{"compound": "atomic Si adsorbed on Si-terminated tetragonal MoSi2(112) precovered with 12.1 O per nm²", "system": "A = 1.24 nm²", "method": "r²SCAN+rVV10//rev-vdW-DF2", "remark": "the same calculation in rev-vdW-DF2 missed its lab check on clean surfaces; the surface itself rearranges; the layer rearranges into a higher form than its reference, and a lower one may exist; the layer has a lower arrangement that the search missed; may include a further rebuilding of the surface", "formation energy with SiH₄(g) and H₂(g) as reference states [eV]": 0.73, "ΔE_ads relative to the clean surface (positive = weaker adsorption) [eV]": 0.80}
{"compound": "clean Cu₂O(111) surface", "system": "ordered monolayer of the carboxylic acid C13H23F3O2 (R-COOH → RCOO* + H*, R = 12,12,12-trifluorododecyl, H* on a surface anion)", "method": "r²SCAN+rVV10 on rev-vdW-DF2 geometries", "remark": "not checked against measurements; a non-stoichiometric surface may be more stable; a small difference, which magnifies errors; at one density or more, protons moved, so the layer isn't quite the equation's product; at one density or more, includes a rearrangement of the surface", "ΔE_rxn per additional molecule for a coverage change from 2.15 to 3.23 nm⁻² (exothermic if negative) [eV]": -3.0}
{"compound": "layer of Cl adatoms on the (111) surface of NiSi with mixed Ni-Si termination", "system": "A = 1.16 nm²", "method": "rev-vdW-DF2", "surface work function at 6.9 adsorbates/nm² [eV]": 5.57, "mean Bader charge per adsorbate at 6.9 per nm² [e]": -0.68, "surface work function at 8.6 adsorbates/nm² [eV]": 5.62, "mean Bader charge per adsorbate at 8.6 per nm² [e]": -0.67, "surface work function at 10.4 adsorbates/nm² [eV]": 5.72, "mean Bader charge per adsorbate at 10.4 per nm² [e]": -0.67}
{"compound": "(101)-oriented α-cristobalite SiO₂ with surface concentrations of 2.4 × 10¹⁴ OSi(CH3)3/cm² and 2.4 × 10¹⁴ OH/cm²", "system": "surface O atom (bonded to H and Si, and to B of the adsorbate; 3.3 Å below the adsorbate-free surface's top heavy atom) beside intact adsorbed BCl3, at a coverage of 0.61/nm²", "method": "r²SCAN ΔSCF on r²SCAN+rVV10 geometries", "remark": "its lab check passed, but had no case like this; one of several forms of this termination; at best metastable, as a reacted form is lower", "binding energy Eb of the oxygen 1s level with respect to the vacuum level of the surface without adsorbates (calibrated to one measured line) [eV]": 539.76, "O 1s chemical shift referenced to the substrate's own O 1s line [eV]": 2.49, "O 1s CLS in the initial-state approximation, relative to the substrate peak [eV]": 2.44, "O 1s core-level shift from the substrate line (final-state part only) [eV]": 0.05}
{"compound": "OSG (SiCOH) with one methyl group per Si atom (modeled as Si₂₂C₂₂O₃₃H₆₆)", "system": "reaction Si-CH3 + H2O → Si-OH + CH4 of one molecule with one Si-CH3 bond, single typical site: bond length 1.84 Å, Si under attack with 3 O and 1 C neighbors, departing C with 3 H and 1 Si neighbors and angles to the bond of 109°, 112° and 112°", "method": "rev-vdW-DF2 on r²SCAN+rVV10 geometries", "remark": "the same calculation in r2SCAN+rVV10 missed its lab check on reaction energies; the glass is a bond-switching model", "net reaction energy (zero at infinitely separated molecule and glass, byproduct evolved as free gas, exothermic negative) [eV]": -1.10}
{"compound": "Si₅₂N₅₆H₁₆ model of Si-rich a-SiN:H with 13% hydrogen content", "system": "reaction Si-N + HF → Si-F + H-N of one molecule with one Si-N bond, one site picked for a low TS (d(Si–N) = 1.85 Å, CN(attacked Si) = 4 N, CN(leaving N) = 3 Si, ∠Si–N–Si = 110° and 131° to the bond), product", "method": "r²SCAN+rVV10", "remark": "the glass is a bond-switching model; the molecule splits at another bond first", "d(Si–N) between the attacked and leaving atoms [Å]": 2.89, "d(Si–F) between the attacked atom and the F from the molecule [Å]": 1.63, "distance between the F of the molecule and the transferred H [Å]": 1.71, "N···H distance (leaving atom to transferred atom) [Å]": 1.01}
{"compound": "the aqueous cleavage of the Si-O bond of Si(OH)3-OSO2OH (a cluster model of SiO2 in sulfuric acid) by H3PO4", "system": "3 further explicit waters, etchant at 1 mol/L, associative path", "method": "PBE0-D3(BJ)/SMD//B3LYP-D4", "remark": "this method missed its lab check; in ωB97M-V/SMD it lies below a neighboring minimum, so is no barrier from that side", "ΔG(separated reactants → TS2) for Si–O bond cleavage with transfer of hydrogen at 25 °C [kJ mol⁻¹]": -8.0}
{"compound": "hexagonal HfOsSi", "space_group": "P6̄2m, No. 189", "system": "structure optimized with r2SCAN", "method": "LAK + Boltzmann transport with a constant mean free path", "remark": "the same calculation in r2SCAN missed its lab check; a component's sign depends on the scattering that is assumed; so anisotropic that a polycrystal's value can lie far from the mean", "weak-field ordinary Hall coefficient at 295 K with the magnetic field along the a axis [×10⁻¹⁰ m³/C]": -2.56, "ordinary Hall resistivity per unit field ρH/B at 295 K for weak B along c (negative for electron-like conduction) [×10⁻¹⁰ m³/C]": -13.6, "ordinary ⟨RH⟩ (295 K, B → 0, orientation average) [×10⁻¹⁰ m³/C]": -6.24}